{"compound": "triclinic SrNi7Al6O18", "space_group": "P-1, triclinic", "method": "r2SCAN+U", "V/N [Å3/atom]": 9.5}
{"compound": "cubic CsGaGe28P4", "space_group": "F-43m, cubic", "method": "HSE", "formation enthalpy [eV per atom]": 0.01}
{"compound": "hexagonal Re3Mn", "space_group": "P6_3/mmc, hexagonal", "method": "Meep, on r2SCAN", "wire-grid PER at 365 nm [dB]": 40.5, "transmission of the wire grid at 365 nm [%]": 66}
{"compound": "orthorhombic TaNi2TeSe", "space_group": "Pnma, orthorhombic", "method": "phonons alone in r2SCAN, at 300 K", "mean free path of conduction electrons at 300 K with the r2SCAN meta-GGA [nm]": 3.3}
{"compound": "tetragonal Pr2Dy2Bi2O8BrCl", "space_group": "P4mm, tetragonal", "method": "r²SCAN", "bulk modulus B_0 [GPa]": 57}
{"compound": "trigonal Ni3ZnGa2", "space_group": "P-3m1, trigonal", "method": "r²SCAN", "formation enthalpy [eV per atom]": -0.35}
{"compound": "MgNbO3", "space_group": "R-3", "system": "(0001) surface", "method": "r²SCAN", "surface energy per unit area [J/m2]": 1.17}
{"compound": "trigonal ScAl3N3", "space_group": "P3m1, trigonal", "method": "r²SCAN", "V/N [Å3/atom]": 12.0}